DFT results

Hf2IrSi2 (C2/m), at 6 GPa by MACE-MPA-0 (machine-learned potential) => atomic volume 16.0 Å³ per atom
Pt₂Se₆Zr (#162) by rev-vdW-DF2 => atomic volume 24.0 Å³ per atom
Sn₂Te₆Ti (#148) by r2SCAN+D3(BJ) => atomic volume 30.4 Å³ per atom
MnPPd (#59), AFM ↑↓↑↓ by LDA => atomic volume 12.4 Å³ per atom
CdSe₂Sn₄Te₃ (#160) by GAM (remark: doubtful: it relaxed to a cell whose proportions differ from the given one's by over 8%) => atomic volume 37.2 Å³ per atom
CoNiPd4 (Amm2) by vdW-DF2 => atomic volume 15.5 Å³ per atom
BrC₃N (#11), P = 3 GPa by HSE06+D3 => atomic volume 16.3 Å³ per atom
C10H8Br2F2Sb2Pt (P-1), -1% biaxial strain in the (100) plane by HSE06+D3 => atomic volume 13.9 Å³ per atom